BaSrIn2 [Fm-3m] by r2SCAN => average Ba Bader charge 1.08 e, average Sr Bader charge 1.30 e, average In Bader charge -1.19 e
SeY₂ [Cmcm, no. 63] by r2SCAN+rVV10 => average Y Bader charge 0.79 e, average Se Bader charge -1.57 e
C₁₄H₁₃N₂O₆V [P1̄, no. 2] by r2SCAN+rVV10 => average N Bader charge -0.85 e, average H Bader charge 0.07 e, average V Bader charge 2.26 e, average C Bader charge 0.36 e, average O Bader charge -1.08 e
Cu₄La₃Y [P4/mmm, no. 123] by r2SCAN => average La Bader charge 1.19 e, average Y Bader charge 1.52 e, average Cu Bader charge -1.27 e
NbPdTe₅ [Pnma, no. 62] by r2SCAN+rVV10 => average Pd Bader charge -0.20 e, average Nb Bader charge 1.29 e, average Te Bader charge -0.22 e
Cu3Sn [R-3m] by r2SCAN => average Cu Bader charge -0.11 e, average Sn Bader charge 0.34 e
Au₂Mg₃P₄Zn₂ [P3̄m1, no. 164] by r2SCAN => average Mg Bader charge 1.68 e, average Au Bader charge -0.89 e, average Zn Bader charge 0.65 e, average P Bader charge -1.14 e
AgS₂Yb [I4₁/amd, no. 141] by r2SCAN => average Ag Bader charge 0.51 e, average Yb Bader charge 1.81 e, average S Bader charge -1.16 e
Y2CuGa12 [P4/nbm] by r2SCAN => average Y Bader charge 1.63 e, average Cu Bader charge -0.40 e, average Ga Bader charge -0.24 e
CoTa₄Te₄ [Pbam, no. 55] by r2SCAN+rVV10 => average Co Bader charge -1.16 e, average Ta Bader charge 1.03 e, average Te Bader charge -0.74 e
Ge₆Ta₅Ti₅ [Amm2, no. 38] by r2SCAN => average Ti Bader charge 1.14 e, average Ta Bader charge 0.64 e, average Ge Bader charge -1.48 e
B₄CaFe₄ [P4₂/n, no. 86] by r2SCAN => average Ca Bader charge 1.39 e, average Fe Bader charge 0.31 e, average B Bader charge -0.65 e